HSE06 hybrid DFT run on O vacancy with added 2 H near the interface of amorphous Al2O3 on ZnO(11-20), a-Al2O3 side of interface 1, d = 0.5 Å (remark: one site in one model; a metastable level; this method missed its lab check) finished: ε(+1/0) − E_VBM, ZnO = 1.09 eV